Q: What does harmonic transition-state theory on r²SCAN+rVV10//rev-vdW-DF2 give for the bond scission of adsorbed CH₃CH that gives CH₃C* and H* on platinum (111) (remark: the same calculation in rev-vdW-DF2 missed its lab check on barriers)?
A: The log10 of the rate constant of the forward reaction in s⁻¹ at 200 °C is 12.2, the log10 of the rate constant of the forward reaction in s⁻¹ at 300 °C is 12.3, the log10 of the rate constant of the forward reaction in s⁻¹ at 400 °C is 12.4 and the lg(k_rev/s⁻¹) at 300 °C, site-normalised, unit coverages is 2.8.

Task: estimate the harmonic transition-state theory on optB88-vdW//rev-vdW-DF2 result for COOH* → CO₂* + H* on the Ni/Si-terminated NiSi(010) surface (lattice parameters b < a < c) (remark: the same calculation in rev-vdW-DF2 missed its lab check on barriers).
Answer: log10 of the rate constant of the forward reaction in s⁻¹ at 200 °C 8.8, log10 of the rate constant of the forward reaction in s⁻¹ at 300 °C 9.5, log10 of the rate constant of the forward reaction in s⁻¹ at 400 °C 10.0 and lg(k_rev/s⁻¹) at 300 °C, site-normalised, unit coverages 3.2

Task: estimate the harmonic transition-state theory on r²SCAN+rVV10//rev-vdW-DF2 result for the reaction Al(Cp)* → Al* + (Cp)* on Al-terminated θ-CuAl2(001) (remark: the same calculation in rev-vdW-DF2 missed its lab check on barriers; no saddle was found on the path).
Answer: log10 of the rate constant of the forward reaction in s⁻¹ at 200 °C 5.5, log10 of the rate constant of the forward reaction in s⁻¹ at 300 °C 6.6, log10 of the rate constant of the forward reaction in s⁻¹ at 400 °C 7.5, lg(k_rev/s⁻¹) at 300 °C, site-normalised, unit coverages 4.3 and log10 of the reactive sticking coefficient at 300 °C 0.0

Task: estimate the harmonic transition-state theory on r²SCAN+rVV10//rev-vdW-DF2 result for the reaction Ru(EtCp)(dmpd)* → Ru(CH3C(CH)CHC(CH2)CH3)(EtCp)* + H* on Ru(0001) precovered with 7.5 O per nm² (1.59 nm² cell, dmpd: 2,4-dimethylpentadienyl) (remark: the same calculation in rev-vdW-DF2 missed its lab check on clean surfaces' barriers; may be too fast, as any rise to the separated fragments isn't counted).
Answer: log10 of the rate constant of the forward reaction in s⁻¹ at 200 °C 9.8, log10 of the rate constant of the forward reaction in s⁻¹ at 300 °C 10.4 and log10 of the rate constant of the forward reaction in s⁻¹ at 400 °C 10.8

Task: estimate the harmonic transition-state theory on optB88-vdW//rev-vdW-DF2 result for the reaction MoF* → Mo* + F* on Mo(321) precovered with 5.4 F per nm² (surface cell area 1.11 nm²) (remark: the same calculation in rev-vdW-DF2 missed its lab check on clean surfaces' barriers; the layer rearranges into a higher form than its reference, and a lower one may exist; may be too fast, as any rise to the separated fragments isn't counted).
Answer: log10 of the rate constant of the forward reaction in s⁻¹ at 200 °C 5.7, log10 of the rate constant of the forward reaction in s⁻¹ at 300 °C 6.9 and log10 of the rate constant of the forward reaction in s⁻¹ at 400 °C 7.7

Q: What does harmonic transition-state theory on rev-vdW-DF2 give for the bond scission of adsorbed CH₃C(CH₂)NH that gives CH₃C(CH₂)N* and H* on copper (111) (remark: this method missed its lab check on barriers)?
A: The log10 of the rate constant of the forward reaction in s⁻¹ at 200 °C is -2.9, the log10 of the rate constant of the forward reaction in s⁻¹ at 300 °C is -0.1, the log10 of the rate constant of the forward reaction in s⁻¹ at 400 °C is 1.8 and the lg(k_rev/s⁻¹) at 300 °C, site-normalised, unit coverages is 4.2.

Q: What does harmonic transition-state theory on rev-vdW-DF2 give for splitting off of C from adsorbed COH, leaving adsorbed OH, on Si-terminated tetragonal WSi₂(112) (remark: this method missed its lab check on barriers; the surface itself rearranges)?
A: The log10 of the rate constant of the forward reaction in s⁻¹ at 200 °C is 2.8, the log10 of the rate constant of the forward reaction in s⁻¹ at 300 °C is 4.5, the log10 of the rate constant of the forward reaction in s⁻¹ at 400 °C is 5.7 and the lg(k_rev/s⁻¹) at 300 °C, site-normalised, unit coverages is -5.7.

Q: What does harmonic transition-state theory on optB88-vdW//rev-vdW-DF2 give for the surface reaction SiF₃* → SiF₂* + F* on the Ni-terminated δ-Ni₂Si(100) surface (axes b < a < c) (remark: the same calculation in rev-vdW-DF2 missed its lab check on barriers)?
A: The log10 of the rate constant of the forward reaction in s⁻¹ at 200 °C is 3.0, the log10 of the rate constant of the forward reaction in s⁻¹ at 300 °C is 4.7, the log10 of the rate constant of the forward reaction in s⁻¹ at 400 °C is 5.9 and the lg(k_rev/s⁻¹) at 300 °C, site-normalised, unit coverages is 9.7.

Q: What does harmonic transition-state theory on r²SCAN+rVV10//rev-vdW-DF2 give for the reaction SiH4* → SiH3* + H* on Si-terminated TaSi2(10-12) (remark: the same calculation in rev-vdW-DF2 missed its lab check on barriers)?
A: The log10 of the rate constant of the forward reaction in s⁻¹ at 200 °C is 12.9, the log10 of the rate constant of the forward reaction in s⁻¹ at 300 °C is 13.0, the log10 of the rate constant of the forward reaction in s⁻¹ at 400 °C is 13.0, the lg(k_rev/s⁻¹) at 300 °C, site-normalised, unit coverages is 8.1 and the log10 of the reactive sticking coefficient at 300 °C is 0.0.

Task: estimate the harmonic transition-state theory on optB88-vdW//rev-vdW-DF2 result for the decomposition of SiBr₂Cl₂* into SiBr₂Cl* and Cl* over Si/Ti-terminated TiSi₂(131) in the C54 phase (lattice constants ordered a < b < c) (remark: the same calculation in rev-vdW-DF2 missed its lab check on barriers; it probably has a faster way to split).
Answer: log10 of the rate constant of the forward reaction in s⁻¹ at 200 °C 13.0, log10 of the rate constant of the forward reaction in s⁻¹ at 300 °C 13.1, log10 of the rate constant of the forward reaction in s⁻¹ at 400 °C 13.1, lg(k_rev/s⁻¹) at 300 °C, site-normalised, unit coverages -11.6 and log10 of the reactive sticking coefficient at 300 °C 0.0

Task: estimate the harmonic transition-state theory on rev-vdW-DF2 result for loss of one I atom from adsorbed SiCl₂I₂ to the surface, forming SiCl₂I* and I*, on Si-terminated NiSi₂(111) (remark: this method missed its lab check on barriers).
Answer: log10 of the rate constant of the forward reaction in s⁻¹ at 200 °C 8.9, log10 of the rate constant of the forward reaction in s⁻¹ at 300 °C 9.6, log10 of the rate constant of the forward reaction in s⁻¹ at 400 °C 10.0, lg(k_rev/s⁻¹) at 300 °C, site-normalised, unit coverages -1.4 and log10 of the reactive sticking coefficient at 300 °C -2.9

Task: estimate the harmonic transition-state theory on r²SCAN+rVV10//rev-vdW-DF2 result for the reaction Al(CH3)2ClF* → Al(CH3)2Cl* + F* on Al-terminated RuAl(100) (remark: the same calculation in rev-vdW-DF2 missed its lab check on barriers).
Answer: log10 of the rate constant of the forward reaction in s⁻¹ at 200 °C 5.4, log10 of the rate constant of the forward reaction in s⁻¹ at 300 °C 6.4, log10 of the rate constant of the forward reaction in s⁻¹ at 400 °C 7.1 and lg(k_rev/s⁻¹) at 300 °C, site-normalised, unit coverages 9.7

Q: What does harmonic transition-state theory on RPBE//rev-vdW-DF2 give for the reaction C2H4* → 2 CH2* on N-terminated ε-TaN(10-11)?
A: The log10 of the rate constant of the forward reaction in s⁻¹ at 200 °C is -3.9, the log10 of the rate constant of the forward reaction in s⁻¹ at 300 °C is -0.9, the log10 of the rate constant of the forward reaction in s⁻¹ at 400 °C is 1.2, the lg(k_rev/s⁻¹) at 300 °C, site-normalised, unit coverages is -4.1 and the log10 of the reactive sticking coefficient at 300 °C is -6.5.

Q: What does harmonic transition-state theory on RPBE//rev-vdW-DF2 give for the reaction Rh(CH2CHCH)(CO)2* → Rh(CO)2* + CH2CHCH* on Rh(111) precovered with 9.9 O per nm² (1.01 nm² cell) (remark: the layer rearranges into a higher form than its reference, and a lower one may exist; the search may have missed a lower arrangement of the layer)?
A: The log10 of the rate constant of the forward reaction in s⁻¹ at 200 °C is 0.6, the log10 of the rate constant of the forward reaction in s⁻¹ at 300 °C is 3.0, the log10 of the rate constant of the forward reaction in s⁻¹ at 400 °C is 4.7 and the lg(k_rev/s⁻¹) at 300 °C, site-normalised, unit coverages is 0.4.

Task: estimate the harmonic transition-state theory on RPBE//rev-vdW-DF2 result for the reaction Sc(acac)3* → Sc(acac)2* + acac* on Sc/Si-terminated ScSi(010) (axes c < a < b) (acac: acetylacetonate) (remark: the program warned about an electronic state).
Answer: log10 of the rate constant of the forward reaction in s⁻¹ at 200 °C 6.6, log10 of the rate constant of the forward reaction in s⁻¹ at 300 °C 7.9, log10 of the rate constant of the forward reaction in s⁻¹ at 400 °C 8.8, lg(k_rev/s⁻¹) at 300 °C, site-normalised, unit coverages 2.0 and log10 of the reactive sticking coefficient at 300 °C 0.0

Task: estimate the harmonic transition-state theory on optB88-vdW//rev-vdW-DF2 result for the dissociation of adsorbed cyclo[CH(SiI₂)CHCHCHCH] into adsorbed Cp and SiI₂ on the Si-terminated (112) surface of tetragonal MoSi₂ (remark: the same calculation in rev-vdW-DF2 missed its lab check on barriers; the surface itself rearranges).
Answer: log10 of the rate constant of the forward reaction in s⁻¹ at 200 °C 2.1, log10 of the rate constant of the forward reaction in s⁻¹ at 300 °C 4.2 and log10 of the rate constant of the forward reaction in s⁻¹ at 400 °C 5.7

Task: estimate the harmonic transition-state theory on rev-vdW-DF2 result for the reaction Al(CH3CH(CH3)O)(C2H5)2* → Al(CH3CH(CH3)O)(C2H5)* + C2H5* on Al-terminated γ-TiAl(110) (remark: this method missed its lab check on barriers).
Answer: log10 of the rate constant of the forward reaction in s⁻¹ at 200 °C 12.3, log10 of the rate constant of the forward reaction in s⁻¹ at 300 °C 12.3, log10 of the rate constant of the forward reaction in s⁻¹ at 400 °C 12.4, lg(k_rev/s⁻¹) at 300 °C, site-normalised, unit coverages 10.9 and log10 of the reactive sticking coefficient at 300 °C 0.0

Q: What does harmonic transition-state theory on r²SCAN+rVV10//rev-vdW-DF2 give for cyclo[CH₂CH₂CH₂CHCH]* → cyclo[CH₂CH₂CHCHCH]* + H* on Al/Co-terminated CoAl(110) (remark: the same calculation in rev-vdW-DF2 missed its lab check on barriers; the slab's lower magnetic state isn't used)?
A: The log10 of the rate constant of the forward reaction in s⁻¹ at 200 °C is 8.9, the log10 of the rate constant of the forward reaction in s⁻¹ at 300 °C is 9.6, the log10 of the rate constant of the forward reaction in s⁻¹ at 400 °C is 10.2, the lg(k_rev/s⁻¹) at 300 °C, site-normalised, unit coverages is 6.5 and the log10 of the reactive sticking coefficient at 300 °C is 0.0.

Q: What does harmonic transition-state theory on r²SCAN+rVV10//rev-vdW-DF2 give for the reaction Mo(NH2)* → Mo* + NH2* on Mo/N-terminated β-Mo2N(001) (remark: the same calculation in rev-vdW-DF2 missed its lab check on barriers)?
A: The log10 of the rate constant of the forward reaction in s⁻¹ at 200 °C is 4.4, the log10 of the rate constant of the forward reaction in s⁻¹ at 300 °C is 5.8, the log10 of the rate constant of the forward reaction in s⁻¹ at 400 °C is 6.9 and the lg(k_rev/s⁻¹) at 300 °C, site-normalised, unit coverages is 11.0.

Task: estimate the harmonic transition-state theory on optB88-vdW//rev-vdW-DF2 result for loss of one F atom from adsorbed AlCl₃F to the surface, forming AlCl₃* and F*, on Al-terminated Al₃Ta(110) (remark: the same calculation in rev-vdW-DF2 missed its lab check on barriers).
Answer: log10 of the rate constant of the forward reaction in s⁻¹ at 200 °C 9.4, log10 of the rate constant of the forward reaction in s⁻¹ at 300 °C 10.0, log10 of the rate constant of the forward reaction in s⁻¹ at 400 °C 10.5 and lg(k_rev/s⁻¹) at 300 °C, site-normalised, unit coverages 10.6

Task: estimate the harmonic transition-state theory on r²SCAN+rVV10//rev-vdW-DF2 result for the loss of one H atom from adsorbed CHNH₂ to the Si/Ti-terminated Ti₅Si₃(0001) surface, leaving CNH₂* and H* (remark: the same calculation in rev-vdW-DF2 missed its lab check on barriers; run without spin, with rev-vdW-DF2's change with spin added; the program warned about an electronic state).
Answer: log10 of the rate constant of the forward reaction in s⁻¹ at 200 °C 6.0, log10 of the rate constant of the forward reaction in s⁻¹ at 300 °C 7.3, log10 of the rate constant of the forward reaction in s⁻¹ at 400 °C 8.2 and lg(k_rev/s⁻¹) at 300 °C, site-normalised, unit coverages -2.1

Task: estimate the harmonic transition-state theory on rev-vdW-DF2 result for transfer of CH₂CHCH from adsorbed Ni(CH₂CHCH) to the Ni(111) surface, leaving a Ni adatom (remark: this method missed its lab check on barriers).
Answer: log10 of the rate constant of the forward reaction in s⁻¹ at 200 °C 8.9, log10 of the rate constant of the forward reaction in s⁻¹ at 300 °C 9.6, log10 of the rate constant of the forward reaction in s⁻¹ at 400 °C 10.0 and lg(k_rev/s⁻¹) at 300 °C, site-normalised, unit coverages 11.2

Q: What does harmonic transition-state theory on RPBE//rev-vdW-DF2 give for the reaction Al(acac)(CH3)2* → Al(CH3)2* + acac* on Al/Rh-terminated RhAl(110) (acac: acetylacetonate) (remark: only an estimate, as no saddle converged; the reactant is unbound in this method, so this means little)?
A: The log10 of the rate constant of the forward reaction in s⁻¹ at 200 °C is 7.3, the log10 of the rate constant of the forward reaction in s⁻¹ at 300 °C is 8.8 and the log10 of the rate constant of the forward reaction in s⁻¹ at 400 °C is 9.8.

Q: What does harmonic transition-state theory on r²SCAN+rVV10//rev-vdW-DF2 give for the reaction MoH2(cyclo[CCHCHCHCH])(Cp)* → MoH2(Cp)* + cyclo[CCHCHCHCH]* on Si-terminated Mo3Si(110) (remark: the same calculation in rev-vdW-DF2 missed its lab check on barriers)?
A: The log10 of the rate constant of the forward reaction in s⁻¹ at 200 °C is 4.6, the log10 of the rate constant of the forward reaction in s⁻¹ at 300 °C is 6.2, the log10 of the rate constant of the forward reaction in s⁻¹ at 400 °C is 7.3 and the lg(k_rev/s⁻¹) at 300 °C, site-normalised, unit coverages is 5.2.